Calculations on triclinic C$_{10}$H$_{12}$N$_{4}$OS (P-1, triclinic) with r²SCAN+rVV10 yield a m$_{e}$* (DOS) of 5.0 mₑ, an effective density of states in the conduction band at room temperature of 2.8e+20 cm^-3, a CB1–CB2 separation of 0.19 eV, a m$_{h}$ of 6.4 mₑ, a valence band DOS mass of 8.1 mₑ and a VB effective density of states at room temperature of 5.8e+20 cm^-3. Calculations on stillwellite-type BCaO$_{5}$P with r2SCAN yield an average Bader charge of Ca of 1.70 e, an average Bader charge of B of 2.45 e, an average Bader charge of P of 3.88 e and an average Bader charge of O of -1.60 e. With r²SCAN+rVV10, we obtain for hexagonal AsPRb$_{6}$ (P-6m2, hexagonal) an ab-plane effective electron mass of 0.19 mₑ and a m$_{e}$*[001] of 0.12 mₑ. With r2SCAN, we obtain for triclinic F$_{6}$InTa (P1, triclinic) an average Bader volume of In of 28.6 Å^3, an average Bader volume of Ta of 8.6 Å^3 and an average Bader volume of F of 15.6 Å^3. With HSE06, we obtain for orthorhombic Se$_{3}$Sr (Aea2, orthorhombic) a theoretical E$_{g}$ (direct) of 1.08 eV and a theoretical E$_{g}$ (with SOC) of 1.08 eV. Calculations on BaZnAsF (P4/nmm) with HSE06 yield a theoretical E$_{g}$ (direct) of 1.01 eV and a theoretical E$_{g}$ (with SOC) of 0.92 eV. With r2SCAN, we obtain for La6Al2N (Fm-3m) a formation energy from the elements of -0.5 eV/atom. Calculations on orthorhombic FePd (Pmma, orthorhombic) with r2SCAN yield an ε$_{1}$ at 633 nm of -4.5 and an imaginary part of the relative permittivity at 633 nm of 23.